DFT results

crystal; method; result
R-3m Ba3P2O8(0001) on P3221 SiO2(10-10); r2SCAN+rVV10; shortest interfacial contact distance 1.62 Å
cubic GeTe (111)/GaAs (111)B, fit 3; r2SCAN+rVV10 with HSE06 band edges; "E_v(GeTe) - E_v(GaAs) 0.250 eV; E_c(GeTe) - E_c(GaAs) -0.774 eV"